First-principles data

r2SCAN gives In$_4$K (#139) a heat of formation of -0.26 eV/atom. r2SCAN+rVV10 gives S$_3$O$_8$ (#1) a heat of formation of -1.08 eV/atom. r2SCAN gives Sr2UN3F (P21/c) (no spin) a heat of formation of -1.91 eV/atom. r2SCAN predicts that C15 V$_2$Zr (#227) has a heat of formation of 0.06 eV/atom.